First-principles data

Crystal & System & Theory & Remark & Energy barrier for the surface reaction from the adsorbed initial state [eV] \\
\hline
reaction Ru(Me-amd)2(CO)2* → Ru(Me-amd)2(CO)* + CO* on Ru(10-15) precovered with 1.8 Me-amd per nm² & 1.69 nm² cell, Me-amd: N,N'-dimethylacetamidinate & optB88-vdW//rev-vdW-DF2 & the same calculation in rev-vdW-DF2 missed its lab check on clean surfaces' barriers & 0.59 \\